Calculated properties

When RuSi [Pm-3m] (uniaxial tension along [111] superimposed on a constant hydrostatic tensile stress of 2 GPa, other stress components relaxed, stress and strain relative to the hydrostatic state) is calculated with r²SCAN (remark: past the first instability in r2SCAN), the bond distance r_Ru–Si (bond with the largest elongation, ε_tensile = 22.5%) is 3.098 Å, the bond distance r_Ru–Si (bond with the largest elongation, ε_tensile = 25%) is 3.161 Å, the bond distance r_Ru–Si (bond with the largest elongation, ε_tensile = 27.5%) is 3.225 Å, the bond distance r_Ru–Si (bond with the largest elongation, ε_tensile = 30%) is 3.288 Å and the bond distance r_Ru–Si (bond with the largest elongation, ε_tensile = 32.5%) is 3.351 Å.